DFT results

## Ni2Ir3Zn3 [Amm2]
DFT (r2SCAN) results
remark: the magnetic order is undecided
magnetic moment per atom: 0.08 Bohr magnetons per atom

## Cd3Zn4Al4Se12 [P1]
DFT (r2SCAN) results
magnetic moment per atom: 0.00 Bohr magnetons per atom

## baria [Cmcm]
HSE06+D3 results
magnetic moment per atom: 0.00 Bohr magnetons per atom

## Ti6SiN4 [Cmcm]
DFT (r2SCAN) results
magnetic moment per atom: 0.00 Bohr magnetons per atom

## Ba3Cu2ScInO5Te2 [Cmcm]
hybrid DFT (HSE06) results
magnetic moment per atom: 0.00 Bohr magnetons per atom

## ThN2 [C2/m]
DFT (r2SCAN) results
magnetic moment per atom: 0.00 Bohr magnetons per atom

## Al4PS3Cl3 [R-3m]
r2SCAN+rVV10 results
magnetic moment per atom: 0.00 Bohr magnetons per atom

## CaTi36Si17N18 [P-6m2]
DFT (r2SCAN) results
magnetic moment per atom: 0.00 Bohr magnetons per atom